r2SCAN+rVV10 shifted to the HSE06 gap gives Rb3AuI2 [Immm] a n∞ of 1.83, a high-frequency dielectric constant of 3.35, a RI at 589 nm of 1.91, an optical anisotropy Δn in the long-wavelength limit of 0.002, a refractive-index anisotropy at 589 nm of 0.007 and an Abbe's number of 14.
DFT (r2SCAN) gives Au8Mg2Mn [No. 12] an electronic density of states N(EF) with SO coupling of 0.27 per eV per atom.